DFT results

## tetragonal manganese rhodium oxide (MnRhO4) (No. 109)
r²SCAN+U results
net spin moment: 0.33 μB per atom

## SrMnN3 (Cmcm)
r²SCAN results
net spin moment: 0.00 μB per atom

## NaAgMnTe3 (P21/m)
r²SCAN+rVV10 results
net spin moment: 0.54 μB per atom

## monoclinic intermetallic FeCoPt3 (No. 11)
r²SCAN results
net spin moment: 1.28 μB per atom